Simulation summary

| Compound | Symmetry | Theory | Remark | Result | measured |
|---|---|---|---|---|---|
| Mn2ZnAs2 | P-3m1 | vdW-DF2 | it relaxed far from the starting structure; in its own antiferromagnetic order | net magnetic moment μ 0.00 μB per atom | - |
| MnI2 | P-3m1 | LAK | - | a 4.230 Å; cell parameter along the c axis 7.000 Å | a = 4.15 Å (CdI2 type) |